Calculated properties

| Formula | Theory | Distance to the nearest Rh atom (at its lowest site) [Å] | Height above the clean surface's outermost atom (at its lowest site) [Å] | Bader charge (at its lowest site) [e] | Magnitude of its Hirshfeld spin moment (at its lowest site) [μB] |
|---|---|---|---|---|---|
| zinc adatom on rhodium (110) | DFT-PBEsol | 2.51 | 1.22 | 0.29 | 0.00 |